According to r²SCAN, the symmetric [1-210]-tilt grain boundary on (20-21) in hcp Ru (0 K tensile test along the boundary normal without Poisson contraction, 44-site bicrystal, smallest width 2.7 Å, boundary separation 13 Å, cutoff energy 450 eV, strain referenced to the pristine bicrystal length, tensile positive) has a normal stress σ at a strain of 13.5% of 35.9 GPa, a normal stress σ at a strain of 15% of 35.9 GPa and a normal stress σ at a strain of 18% of 35.9 GPa.
According to r²SCAN, Ta on Zr's site next to a vacancy of Zr in monoclinic ZrO2 [P21/c] (charge -3) (remark: such values missed their lab check) has a ΔEB(O 1s) w.r.t. perfect bulk (initial-state approx., 1 atom, 3.2 Å from defect center) of -1.07 eV, a ΔEB(O 1s) w.r.t. perfect bulk (initial-state approx., 1 atom, 3.3 Å from defect center) of -0.60 eV, a ΔEB(O 1s) w.r.t. perfect bulk (initial-state approx., 1 atom, 3.4 Å from defect center) of -0.46 eV, a ΔEB(O 1s) w.r.t. perfect bulk (initial-state approx., 1 atom, 3.5 Å from defect center) of -1.09 eV, a ΔEB(O 1s) w.r.t. perfect bulk (initial-state approx., 1 atom, 3.9 Å from defect center) of -0.40 eV and a ΔEB(O 1s) w.r.t. perfect bulk (initial-state approx., 1 atom, 4.0 Å from defect center) of -1.11 eV.
According to r²SCAN, vacant O site near the boundary between non-crystalline ZrO2 and non-crystalline SiO2 (a-SiO2 side, 5.6 Å from interface 2, site with 2 Si nearest neighbors) (remark: one site in one model; includes a wider rearrangement of the stack; not converged with the cell's size; the same calculation in HSE06 missed its lab check) has an effective correlation energy U_eff at charge state +1 of -0.67 eV.
According to r²SCAN, wurtzite GaN co-doped with Zn (37.5% of cation sites) and W (12.5% of cation sites) (zero external stress, random alloy modelled by one Ga24Zn18W6N48 SQS) (remark: not checked against measurements) has a unit-cell dimension a of 3.255 Å and a unit-cell edge c of 5.255 Å.